formula; symmetry; system; functional; remark; surface formation energy [J m-2]
YCoSb2; P4/nmm; (100) surface, 8.5 Å film; optB88-vdW; doubtful: it includes the strain energy of another functional's geometry; 1.07
Ru5V3; Pbam; (100) surface, film thickness 10.4 Å; HSE06; doubtful: it includes the strain energy of another functional's geometry; 3.38
TaNb2CrN2; P4/nmm; (100) surface, 4.6 Å film; r2SCAN; -; 2.94
CaAuAl; P-62m; (10-10) surface, 12.3 Å film; SOGGA; -; 1.06
CuGaPt2; I4/mmm; (100) surface, film thickness 4.0 Å; PBEsol; -; 1.94
Co2PtTe6; P-31m; (11-20) surface, film thickness 13.4 Å; r2SCAN; -; 0.70
Ca2Ni2Zn; Immm; (100) surface, 6.1 Å film; LDA; doubtful: it includes the strain energy of another functional's geometry; 1.21
LiC2HO2; P-1; (010) surface, film thickness 4.7 Å; PBEsol; -; 0.29
RbInPo; Cmcm; (001) surface, 8.3 Å film; r2SCAN; -; 0.29
AlNi4; I4/m; (001) surface, film thickness 5.3 Å; r²SCAN+rVV10; -; 2.77
Ni6Sc2Si; P-3m1; (0001) surface, film thickness 21.2 Å; PBEsol; -; 1.82
AlCu2; I41/amd; (001) surface, film thickness 16.7 Å; PET-OMat-S (machine-learned potential); -; 1.43
CaPdNiP2; I-4m2; (100) surface, 8.0 Å film; LDA; doubtful: it includes the strain energy of another functional's geometry; 1.27
RuScTa2; Immm; (010) surface, film thickness 9.0 Å; r2SCAN; -; 2.18
PtSc3Si2Zn3; P-62m; (10-10) surface, film thickness 11.3 Å; r²SCAN+SOC; doubtful: it includes the strain energy of another functional's geometry; 1.63
Mg6NSi2; Fm-3m; (111) surface, film thickness 14.6 Å; HSE06; doubtful: it includes the strain energy of another functional's geometry; 0.73
Fe3C-type Pt3Si; -; (001) surface, film thickness 11.0 Å; PBEsol; -; 2.01
MoNi8; I4/mmm; (100) surface, film thickness 3.7 Å; r2SCAN; doubtful: it includes the strain energy of another functional's geometry; 2.45
BaZnO2; Pna21; (100) surface, 6.3 Å film; r²SCAN+D3(BJ); -; 0.68
C5Ta2WZr2; C2/m; (100) surface, film thickness 18.4 Å; PBEsol; -; 3.51
La2Sb; Pnma; (110) surface, 8.1 Å film; HSE06; doubtful: it includes the strain energy of another functional's geometry; 0.73
ClF2GeRb; P21/m; (010) surface, film thickness 12.0 Å; r²SCAN-L; doubtful: it includes the strain energy of another functional's geometry; 0.16
Fe2VW; P4/mmm; (110) surface, film thickness 3.9 Å; PET-OMat-S (machine-learned potential); -; 2.72
AlCu; P21/m; (010) surface, film thickness 10.0 Å; HSE06; doubtful: it includes the strain energy of another functional's geometry; 1.32